Simulation summary

Sc3Cu2AgSe6 in P-31m
functional: MACE-MPA-0 (machine-learned potential)
highest zone-centre vibration of the computed cell: 234.5 cm⁻¹

ordered AgIn0.5Ga0.5Te2 in I-42m, (100) face, 15.7 Å thick
functional: WC
ionization energy: 4.41 eV

LiNbO3-type ZnGeO3 in R3c, B-on-Ge substitution, 1-in-8 replacement
functional: PBEsol
net spin moment of the cell: 1 μB
largest spin moment on one atom: 0.120 μB

SrZnBiSb in I4/mmm
functional: HISS+SOC
calculated band gap: 0.00 eV

LaCu4Al8 in C2/m, Zn-on-Al substitution (14-fold site), 1-in-16 replacement
functional: HSE06
density of states within about 0.4 eV of the Fermi level: 0.209 states/eV per atom

La2Pd2Au3 in C2/m, neutral Pd vacancy, 28-atom host supercell
functional: PBEsol
density of states within about 0.4 eV of the Fermi level: 0.516 states/eV per atom

Ca2Ti2SO5 in Fmm2
functional: r2SCAN
hole mass (harmonic mean over directions): 2.943 m_e

ThCr2Si2-type ErFe2Ge2, (100) face, 3.9 Å thick
functional: PBEsol+DMFT
largest lasting moment of a d shell in the paramagnet: 1.332 μB
largest instantaneous moment of a d shell: 2.115 μB
mass enhancement of the quasiparticles: 3.045